DFT results

According to r2SCAN+rVV10, a surface Co atom (bonded to 9 Co, and to 2 C of the adsorbate; 0.2 Å above the adsorbate-free surface's top heavy atom) beside intact adsorbed Mo(C6H6)2 on pristine cobalt (0001) substrate (coverage 1.19 × 10¹⁴ cm⁻²) (remark: partly dissociated, with a bond stretched by over 18%) has a lower end of the Co–Co bond-length range of 2.44 angstrom, a longest Co–Co bond length of 2.59 angstrom, a minimum substrate–adsorbate bond length d(Co–C) of 2.06 angstrom and a longest Co–C(ads) bond length of 2.32 angstrom.